Simulation summary

Within GGA-PBEsol, a 2D form of molybdenum(IV) telluride (+3% uniaxial strain in its plane, at right angles to a shortest lattice vector) is found to have a calculated E_g (direct) of 1.119 eV.

Within GW (G0W0@PBE), rock-salt MgS (Fm-3m) (+3.6% shear strain between [001] and [110]) is found to have a calculated E_g (direct) of 4.799 eV.

Within PBE0@PBE, zinc-blende Si0.5Ge0.5 (+1.5% biaxial strain in the (001) plane) is found to have a calculated E_g (direct) of 2.818 eV.

Mg1 O6 Sn2 Zn1 (No. 146) was studied in HSE, where its calculated E_g (direct) equals 3.998 eV.